compound & symmetry & functional & cell volume per atom [Å³ per atom] \\
\hline
BaAlSi & P$\bar{6}$m2 & vdW-DF3-opt2 & 27.2 \\
Rb$_{4}$NaGaP$_{2}$ & Ibam & GGA-PBEsol & 40.9 \\
MgBe$_{4}$Te$_{4}$S & P3m1 & r²SCAN+rVV10 & 22.5 \\
ScZrN$_{2}$ & P6$_{3}$/mmc & GGA-PBEsol & 11.4 \\
Ni$_{3}$GeSi$_{5}$ & P3m1 & r²SCAN & 13.4 \\
FeB-type TiSi & - & r²SCAN & 14.7 \\
LuSbTe$_{3}$ & R$\bar{3}$m & r²SCAN+rVV10 & 33.0 \\
LiMgAuAl$_{2}$O$_{5}$ & P2$_{1}$/m & r²SCAN+rVV10 & 9.5 \\
Cu10HgZn4Ge4SiTe20 & I-4 & HSE & 27.6 \\
SiS & Cmc21 & r²SCAN+D4 & 22.3 \\
ordered SrSn$_{0.5}$Ge$_{0.5}$O$_{3}$ & I4/m & HSE & 12.0 \\
Ca$_{8}$Pd$_{7}$Ag & Pm$\bar{3}$m & GGA-PBEsol & 21.2 \\